Calculated properties

PBEsol+SOC run on Ba2ZnO3 in C2/c, C substituting for O (site 1 of 4), 1 in 12 finished: net magnetic moment of the simulation cell (spin only) = 2.005 μ_B, highest spin moment of any atom = 0.709 μ_B, largest magnitude of the atomic orbital moment μ_L = 0.006 μ_B
DFT (r2SCAN) run on Co2TeO3Cl2, N substituting for O (site 2 of 2) in a sheet, 1 in 12 finished: net magnetic moment of the simulation cell (spin only) = 23 μ_B, highest spin moment of any atom = 2.623 μ_B
optB88-vdW run on MgScCrS4 in Imma, neutral Cr-on-Mg antisite, 28-atom cell finished: net magnetic moment of the simulation cell (spin only) = 16 μ_B, highest spin moment of any atom = 3.657 μ_B
DFT-PBEsol run on LiTiNO in Pmmn, neutral vacancy on the oxygen sublattice, 32-atom simulation cell (remark: doubtful) finished: net magnetic moment of the simulation cell (spin only) = 0.434 μ_B, highest spin moment of any atom = 0.029 μ_B
MN15-L run on Sc5Al3N8 in P4mm, neutral vacancy on the scandium sublattice (site 3 of 4), 32-atom simulation cell (remark: doubtful) finished: net magnetic moment of the simulation cell (spin only) = 0.333 μ_B, highest spin moment of any atom = 0.397 μ_B
DFT-PBEsol run on Hf2TiSiC4 in P3m1, scandium incorporated on the titanium sublattice, 1-in-4 replacement (remark: doubtful) finished: net magnetic moment of the simulation cell (spin only) = 0.169 μ_B, highest spin moment of any atom = 0.011 μ_B
r²SCAN+D3(BJ) run on MgCdZn2Te4 in R3m, neutral vacancy on the magnesium sublattice, 32-atom simulation cell (remark: doubtful: the moment doesn't fit the electron count, so bands are partly filled on this k-mesh) finished: net magnetic moment of the simulation cell (spin only) = 1.482 μ_B, highest spin moment of any atom = 0.175 μ_B
DFT-PBEsol run on MgInF5 in C2/c, neutral vacancy on the fluorine sublattice (site 1 of 3), 28-atom simulation cell finished: net magnetic moment of the simulation cell (spin only) = 0.982 μ_B
DFT-PBEsol run on GaAl5P5As in P3m1, neutral vacancy on the phosphorus sublattice (site 5 of 5), 48-atom simulation cell (remark: doubtful: the moment doesn't fit the electron count, so bands are partly filled on this k-mesh) finished: net magnetic moment of the simulation cell (spin only) = 0.778 μ_B, highest spin moment of any atom = 0.063 μ_B
BEEF-vdW run on wolframite-type GaTaO4 in P2/c, Fe substituting for Ga, 1 in 4 finished: net magnetic moment of the simulation cell (spin only) = 5 μ_B, highest spin moment of any atom = 3.998 μ_B
B3LYP run on Mo4S2Se5Te in P3m1, neutral molybdenum-on-selenium antisite defect (site 3 of 5), 36-atom simulation cell (remark: doubtful) finished: net magnetic moment of the simulation cell (spin only) = 2 μ_B, highest spin moment of any atom = 1.404 μ_B
DFT (LDA) run on NbOCl2Br in C2, neutral vacancy on the niobium sublattice, 30-atom simulation cell finished: net magnetic moment of the simulation cell (spin only) = 1 μ_B, highest spin moment of any atom = 0.383 μ_B
DFT-PBEsol run on strontium orthostannate in P4_2/ncm, sodium incorporated on the tin sublattice, 1-in-4 replacement finished: net magnetic moment of the simulation cell (spin only) = 3 μ_B, highest spin moment of any atom = 0.556 μ_B
DFT (r2SCAN) run on Co2Pt2Ni3 in R3m, copper incorporated on the nickel sublattice (site 2 of 3), doped with 16.7% copper (remark: doubtful: differences from other cells or methods may come from unequal k-meshes, smearings or other settings) finished: net magnetic moment of the simulation cell (spin only) = 12.55 μ_B
DFT-PBEsol run on Sr2AlNbO6 in Fm-3m, Cr substituting for Nb, 1 in 4 finished: net magnetic moment of the simulation cell (spin only) = 1 μ_B, highest spin moment of any atom = 0.921 μ_B
AM05 run on alpha-tungsten trioxide in P4/ncc, iridium incorporated on the tungsten sublattice, 1-in-8 replacement (remark: doubtful: the moment doesn't fit the electron count, so bands are partly filled on this k-mesh) finished: net magnetic moment of the simulation cell (spin only) = 1.222 μ_B, highest spin moment of any atom = 0.491 μ_B
DFT (r2SCAN) run on WMoS2Se2, nitrogen incorporated on the sulfur sublattice (next to 2 Mo and 1 W) in a sheet, 1-in-12 replacement finished: net magnetic moment of the simulation cell (spin only) = 1 μ_B, highest spin moment of any atom = 0.237 μ_B
OFR2 run on pyrite-type lead dioxide, rhodium incorporated on the lead sublattice, 1-in-8 replacement (remark: doubtful: the moment doesn't fit the electron count, so bands are partly filled on this k-mesh) finished: net magnetic moment of the simulation cell (spin only) = 1.451 μ_B, highest spin moment of any atom = 0.737 μ_B
AM05 run on SiN2 in Pa-3, Ru substituting for Si, 6.25% Ru finished: net magnetic moment of the simulation cell (spin only) = 1.979 μ_B, highest spin moment of any atom = 1.319 μ_B
BEEF-vdW run on SrTa2O6 in Pnma, In substituting for Sr, 1 in 4 (remark: doubtful: the moment doesn't fit the electron count, so bands are partly filled on this k-mesh) finished: net magnetic moment of the simulation cell (spin only) = 0.838 μ_B, highest spin moment of any atom = 0.370 μ_B
DFT (r2SCAN) run on B-vanadium pentoxide, nickel incorporated on the vanadium sublattice, 1-in-8 replacement (remark: doubtful: the cell isn't fully relaxed) finished: net magnetic moment of the simulation cell (spin only) = 1 μ_B, highest spin moment of any atom = 0.802 μ_B
DFT (r2SCAN) run on chalcopyrite CuGaS2 in I-42d, Na substituting for Ga, 1 in 8 (remark: doubtful: the moment doesn't fit the electron count, so bands are partly filled on this k-mesh) finished: net magnetic moment of the simulation cell (spin only) = 0.594 μ_B, highest spin moment of any atom = 0.058 μ_B
DFT-PBEsol run on nickel orthosilicate spinel, fluorine incorporated on the oxygen sublattice, 1-in-16 replacement finished: net magnetic moment of the simulation cell (spin only) = 15 μ_B, highest spin moment of any atom = 1.586 μ_B
DFT (r2SCAN) run on RaMn2O3 in C2/m, neutral vacancy on the manganese sublattice, 36-atom simulation cell finished: net magnetic moment of the simulation cell (spin only) = 3 μ_B, highest spin moment of any atom = 4.139 μ_B